Within DFT-PBEsol, tetragonal Sc-Au-Ga compound Sc3Au2Ga [P4/mmm, No. 123] is found to have a bulk elastic modulus of 105 GPa. Within Stillinger-Weber (force field), rhombohedral Hg2Cd5S4Se3 [R3m, No. 160] is found to have a bulk elastic modulus of 59 GPa. rhombohedral CsVCl6 (cesium vanadium chloride) [R-3m, No. 166] was studied in HISS, where its bulk elastic modulus equals 7 GPa. Within DFT-PBEsol, Pd4CoNiIn6 [I4/mmm] is found to have a bulk elastic modulus of 138 GPa. Within DFT-PBEsol, Ga3Se3S [R-3m] is found to have a bulk elastic modulus of 67 GPa. tetragonal La-Ru-Co-Al compound La2Ru3CoAl4 [P-4m2, No. 115] (on the lattice of La2Ru3CoGa4) was studied in PET-OMat-S (machine-learned potential), where its bulk elastic modulus equals 99 GPa. Ti6NiAl [Pm-3] was studied in DFT-PBEsol, where its bulk elastic modulus equals 129 GPa. tetragonal ordered Mg0.5Cd0.5 [P4/mmm, No. 123] was studied in DFT (LDA), where its bulk elastic modulus equals 59 GPa.